DFT results

* Ti2TaW2Mo4 (#12), (001) face, d_slab = 6.7 Å: EV93 vacuum work function 4.06 eV
* TaW6 (#139), (100) face, d_slab = 4.8 Å: EAM (force field) γ_surf 2.88 J/m2
* ZrCo2Zn (#123), substitutional mercury impurity at the zinc site (Hg_Zn), 1 of 8 replaced: PBEsol substitution energy E_sub 0.69 eV
* ErAg2In (Fm-3m): r²SCAN (remark: doubtful) mean Fermi speed 1.890 10⁵ m/s
* LaAg2Al2 (P4/nmm), neutral Al vacancy (5-fold site), 40-atom cell, from the pure elements: AM05 (remark: doubtful: it includes the strain energy of another functional's geometry) formation enthalpy 1.63 eV
* US2O9 (#2): HSE06 (remark: doubtful: it includes the strain energy of another functional's geometry) E_f -1.97 eV per atom
* Ga3Al4P6As (Cm), Pb substituting for Ga (site 1 of 3), 1 in 9: PBEsol calculated width of the largest electronic gap close to E_F 1.145 eV, calculated energy separation between the highest filled and lowest empty states 0.000 eV
* Mg2Sc2Ir4B (#139), (101) face, d_slab = 9.4 Å: optB88-vdW (remark: doubtful: it includes the strain energy of another functional's geometry) γ_surf 1.56 J/m2